At the r²SCAN on HSE06 geometries level, the H_i–C_O complex in ferroelectric orthorhombic HfO2 (charge 0, spin 1/2, on the O site with 3 Hf at a mean 2.10 Å, about C1 symmetry, nucleus: Hf with 6 O at 2.05 to 2.27 Å and 1 C at 2.27 Å, 2.27 Å from the atom with the most spin) (remark: this charge is never the stable one; the electron may be partly the host's own) shows a spin-up minus spin-down electron count in the atom's Voronoi cell of 0.035 electrons.

At the PBEsol on HSE06 geometries level, the O_i–P_C complex in 4H-SiC (4H polytype, charge 0, spin 1/2, on the quasi-cubic site of C, about C1 symmetry, nucleus: C with 4 Si at 1.86 to 1.90 Å, 5.4 Å from the atom with the most spin) (remark: this charge is never the stable one; probably depends on the cell's size; sensitive to the k-mesh) shows a spin-up minus spin-down electron count in the atom's Voronoi cell of 0.016 electrons.